Compound, Case, Theory, Remark, DD-RSH-CAM energy separation between the deepest defect level and the nearer of the VBM and CBM [eV], DD-RSH-CAM donor level of H_i below the conduction band minimum [eV]
tetragonal indium(III) sulfide, H interstitial defect, a hydrogen-like model (on r2SCAN's band mass), a hydrogen-like estimate, 0.02, 0.02